Calculated properties

Mg2Pb4S3Se3 (Cm, No. 8) was studied in DFT (PBEsol), where its hole effective mass mh* harmonically averaged over directions equals 0.506 mₑ, its Voigt–Reuss–Hill shear modulus equals 28.76 GPa, its E_Hill equals 74.38 GPa, its Voigt-Reuss-Hill Poisson ratio ν_VRH equals 0.293 and its polycrystalline longitudinal sound velocity equals 3.775 km s⁻¹.

AgAu3C4N4S4 (Pm, No. 6) was studied in DFT (PBEsol) (remark: doubtful), where its hole effective mass mh* harmonically averaged over directions equals 0.713 mₑ.

Mg4Ta2O9 (P6_3/m, No. 176) was studied in DFT (r2SCAN) (remark: doubtful), where its hole effective mass mh* harmonically averaged over directions equals 2.355 mₑ.

Within r²SCAN+D3(BJ), AgAl3As2Te2 (P-4m2) is found to have a hole effective mass mh* harmonically averaged over directions of 0.657 mₑ.

Sr3S2Se (P-3m1, No. 164) was studied in DFT (PBEsol), where its hole effective mass mh* harmonically averaged over directions equals 0.504 mₑ, its Voigt–Reuss–Hill shear modulus equals 32.61 GPa, its E_Hill equals 80.47 GPa, its elastic stiffness constant C11 equals 91.25 GPa and its elastic stiffness constant C12 equals 25.73 GPa.

Zr2TaNb5Se12 (P1, No. 1) was studied in DFT (PBEsol) (remark: doubtful), where its hole effective mass mh* harmonically averaged over directions equals 1.189 mₑ.

Within DFT (r2SCAN), Pb3HgTe4 (Pm, No. 6) is found to have a hole effective mass mh* harmonically averaged over directions of 0.336 mₑ.

CaAl2Te4 (I422, No. 97) was studied in DFT (r2SCAN), where its hole effective mass mh* harmonically averaged over directions equals 0.511 mₑ, its Voigt–Reuss–Hill shear modulus equals 12.67 GPa, its E_Hill equals 33.13 GPa, its elastic stiffness constant C11 equals 32.86 GPa and its elastic stiffness constant C12 equals 28.20 GPa.

InAl5N4P2 (R3, No. 146) was studied in DFT (r2SCAN), where its hole effective mass mh* harmonically averaged over directions equals 0.776 mₑ.

KRbMg2Bi2 (P4mm, No. 99) was studied in LAK (remark: doubtful), where its hole effective mass mh* harmonically averaged over directions equals 0.422 mₑ.

Ca2Mg2AsSe2Cl (Imm2, No. 44) was studied in WC, where its hole effective mass mh* harmonically averaged over directions equals 0.595 mₑ.

Li2Tl2SSe3 (C2, No. 5) was studied in HSEsol, where its hole effective mass mh* harmonically averaged over directions equals 0.408 mₑ, its Voigt–Reuss–Hill shear modulus equals 14.21 GPa, its E_Hill equals 37.46 GPa, its largest normal-mode wavenumber at the simulation cell's Brillouin-zone center equals 378.2 cm⁻¹, its Voigt-Reuss-Hill Poisson ratio ν_VRH equals 0.319 and its polycrystalline longitudinal sound velocity equals 3.074 km s⁻¹.